DFT results

- InN(0001) with co-adsorbed H on surrounding sites, reaction B(C2H5)3(g) + NH2* → NH(B(C2H5)2)* + C2H6(g) (exchange with a surface group; the two bonds swap partners) at a surface In atom, H on 3 of every 4 surface atoms, including a neighbouring In, 1.30 nm² slab cell: r²SCAN+rVV10 (remark: the surface rearranged as it relaxed) B–N distance for the bond formed in the reaction, in the product 1.41 angstrom